Calculated properties

## RbRhIO6 (P312, trigonal)
DFT-r2SCAN results
O 2p orbital occupancy per atom: 4.9
occupied O 2p band centre relative to the VBM: -3.47 eV